the dissociation of adsorbed C2H2 into adsorbed CHC and H on Cu(111) was studied in optB88-vdW//rev-vdW-DF2 (remark: not checked against measurements), where its reaction energy for separately adsorbed reactants and products equals 0.65 eV.

The reaction Hf(OtBu)4 → Hf(OtBu)3* + OtBu* (Hf(OtBu)4 = tetrakis(tert-butoxo)hafnium) at a full inhibitor layer of ethanol (bound by EtOH → C2H5O* + ½ H2; 6.7 per nm²), less one molecule per cell, on clean W(110) (1.48 nm² supercell) was studied in r²SCAN+rVV10 (remark: not checked against measurements; a product has no bond to the surface, and might desorb; includes a rearrangement of the surface; the inhibitors move aside, over an unknown barrier; the reference layer relaxed to a lower form), where its ΔE, separated reactants → adsorbed products equals 0.90 eV.

Within optB88-vdW//rev-vdW-DF2, the reaction of adsorbed N,N'-dimethylacetamidinate with adsorbed NH3 to give adsorbed N,N'-dimethylacetamidine and adsorbed NH2 on Ru(10-15) (HMe-amd: N,N'-dimethylacetamidine, Me-amd: N,N'-dimethylacetamidinate) (remark: not checked against measurements) is found to have a reaction energy for separately adsorbed reactants and products of -0.11 eV.

1,3-CHD* → cyclo[CH2CHCHCHCHCH]* + H* on the Mo(110) surface (chd: 1,3-cyclohexadiene) was studied in r²SCAN+rVV10//rev-vdW-DF2 (remark: not checked against measurements), where its reaction energy for separately adsorbed reactants and products equals -0.64 eV.

Within RPBE//rev-vdW-DF2, the reaction cyclo[CCHCH(O)CHCH]* + O* → cyclo[CCCH(O)CHCH]* + OH* on Ir(211) (remark: not checked against measurements) is found to have a reaction energy for separately adsorbed reactants and products of 0.30 eV.

Within optB88-vdW//rev-vdW-DF2, the reaction CH2CHC(O)CHCC* → CHCHC(O)CHCC* + H* on Rh(211) (remark: not checked against measurements) is found to have a reaction energy for separately adsorbed reactants and products of 0.13 eV.

Within optB88-vdW//rev-vdW-DF2, the reaction RuF5* + SiI3* → RuF4* + SiFI3* on Ru/Si-terminated CsCl-type RuSi(110) (remark: this method puts whole depositions too far uphill) is found to have a reaction energy for separately adsorbed reactants and products of 0.25 eV.

the reaction Ta(CH3)3Cl2* + Al(CH3)2Cl* → Ta(CH3)3Cl* + Al(CH3)2Cl2* on Al-terminated Al3Ta(110) was studied in rev-vdW-DF2 (remark: this method puts whole depositions too far uphill; an adsorbed state has a lower form, perhaps behind a barrier), where its reaction energy for separately adsorbed reactants and products equals -1.60 eV.

The reaction N-H* + HfCl4 → N-HfCl3* + HCl on α-cristobalite SiO2(101) with 4.9 NH2 per nm² (1.63 nm² cell) was studied in HSE06-D3(BJ)//r²SCAN+rVV10 (remark: not checked against measurements; the slab has a lower form; the surface is metastable, as it has a lower form), where its ΔE, separated reactants → adsorbed products equals -0.69 eV, its reaction energy from the separated reactants to the separated products equals -0.38 eV and its product desorption energy equals 0.32 eV.

Within RPBE//r²SCAN+rVV10, the ligand transfer Cl* + H(Me2amd) → Me2amd* + HCl (Me2amd = N,N'-dimethylacetamidinate), which hands Me2amd to a top Zn atom (originally bonded to 4 Cl) on δ-ZnCl2(100) (1.82 nm² cell) (remark: not checked against measurements; other bonds change too; the product has a lower form) is found to have a reaction energy from the separated reactants to the separated products of 1.51 eV.

the reaction HCl* → Cl* + H* on Si-terminated CoSi2(111) precovered with 8.1 Cl per nm² (1.12 nm² cell) was studied in RPBE//rev-vdW-DF2 (remark: not checked against measurements; the surface itself rearranges), where its reaction energy for separately adsorbed reactants and products equals 1.31 eV.

the reaction Ir(C2H4)2(Cp)* → Ir(cyclo[CCHCHCHCH])(C2H4)2* + H* on Al/Ir-terminated IrAl(110) was studied in optB88-vdW//rev-vdW-DF2 (remark: this method puts whole depositions too far uphill), where its reaction energy for separately adsorbed reactants and products equals -1.75 eV.

the decomposition CH3C(O)CHC(CH2)O* → CH3C(O)CHCCH2* + O* over Si-terminated PtSi(011), indexed with b < a < c was studied in rev-vdW-DF2 (remark: not checked against measurements; the surface itself rearranges), where its reaction energy for separately adsorbed reactants and products equals 0.16 eV.

The reaction Ru(PhEt)(Et-chd) → Ru(PhEt)* + Et-chd (Ru(PhEt)(Et-chd) = (1-ethyl-1,4-cyclohexadiene)(ethylbenzene)ruthenium) at a full inhibitor layer of butanal (bound by butanal → C4H8O*; 0.9 per nm²) on amorphous Si3N4 with surface densities of 4.3 NH2 and 4.3 NH per nm² (1.16 nm² supercell) was studied in optB88-vdW//r²SCAN+rVV10 (remark: not checked against measurements; its edge-sharing tetrahedra may be unusually reactive; one patch of a glass that a learned potential made; the slab has a lower form), where its reaction energy from the separated reactants to the separated products equals 1.64 eV.

Within r²SCAN+rVV10//rev-vdW-DF2, the reaction CH3C* → CH3* + C* on Co/Si-terminated CoSi(100) (remark: not checked against measurements; the surface itself rearranges; the slab's lower magnetic state isn't used) is found to have a reaction energy for separately adsorbed reactants and products of 0.97 eV.

Within r²SCAN+rVV10//rev-vdW-DF2, the reaction of adsorbed Si2H6 with adsorbed Cl to form adsorbed SiH3SiH2 and adsorbed HCl on the Si-terminated (10-12) facet of NbSi2 (remark: not checked against measurements) is found to have a reaction energy for separately adsorbed reactants and products of 0.66 eV.

Within r²SCAN+rVV10//rev-vdW-DF2, the reaction SiH3* → SiH2* + H* on Si-terminated C49-TiSi2(021) (axes a < c < b) (remark: not checked against measurements) is found to have a reaction energy for separately adsorbed reactants and products of -0.17 eV.

the dissociation of adsorbed CH3CH(CH3)NCHCHNC(CH3)CH3 into adsorbed CH3CH(CH3)NCHCHNC(CH2)CH3 and H on the Al/Co-terminated CoAl(110) surface was studied in optB88-vdW//rev-vdW-DF2 (remark: not checked against measurements), where its reaction energy for separately adsorbed reactants and products equals -0.60 eV.